Calculations on near-interface W_Hf in an a-HfO₂/a-InGaZn₄O₇ stack (at a depth of 0.6 Å in amorphous HfO₂ from interface 1, 5-fold coordinated by O) with TASK (remark: one site in one model; shallow levels aren't counted) yield a stable charge across the gap of amorphous InGaZn4O7 of 2 e.